r²SCAN run on Rb₄K₈SbAsBi₂ in Imm2, No. 44, under 4 GPa pressure finished: calculated E_gap = 0.84 eV